First-principles data

Formula  Space group  System  Functional  Theoretical band-gap energy [eV]  measured
MgCdSn2O6  R3, No. 146  -  TPSS  1.68  -
Cd2Zn3Se5  R3m  on the lattice of Cd2Zn3S5  rSCAN  1.68  -
sodium niobate (NaNbO3)  Pna2_1, No. 33  -  HSE06@PBE  4.36  NaNbO3 (orthorhombic perovskite, Pbcm): band gap 3.45 eV
In4O4TeSe  Cmmm  -  DFT-HSE06  0.00  -